With r²SCAN, we obtain for CaGeN2 (P41212) a volume per atom of 13.5 Å3/atom.
With r2SCANh, we obtain for ZnTi3O7 (R3) a volume per atom of 11.1 Å3/atom.